Simulation summary

PET-OMat-S (machine-learned potential) gives CrW2 (C2/m) a formation enthalpy of 0.07 eV/atom.
DFT-HSE06 gives monoclinic NaLiCd3O4 (sodium lithium cadmium oxide) (Cm) a cell volume per atom of 14.2 Å3/atom.
SOGGA11 predicts that Cd3ZnO4 (Pm) (remark: doubtful: the differences between the cells may be largely numerical noise or rounding; without LO-TO splitting) has a highest optical phonon frequency at Γ of 451 cm^-1.
DFT-r2SCAN predicts that monoclinic CGeSi3Sn5 (Cm) has a cell volume per atom of 24.9 Å3/atom.